[r2SCAN] Au1 F4 Rb1 in I4/mcm: vibrational free energy F_vib at T = 50 K = 42 meV/atom, vibrational free energy F_vib at T = 100 K = 36 meV/atom, vibrational free energy F_vib at T = 200 K = 14 meV/atom, vibrational free energy F_vib at T = 298 K = -17 meV/atom, vibrational free energy F_vib at T = 600 K = -153 meV/atom, vibrational free energy F_vib at T = 1000 K = -391 meV/atom
[r2SCAN] BiCu2F6 in C2/m: vibrational free energy F_vib at T = 50 K = 37 meV/atom, vibrational free energy F_vib at T = 100 K = 33 meV/atom, vibrational free energy F_vib at T = 200 K = 14 meV/atom, vibrational free energy F_vib at T = 298 K = -14 meV/atom, vibrational free energy F_vib at T = 600 K = -142 meV/atom, vibrational free energy F_vib at T = 1000 K = -371 meV/atom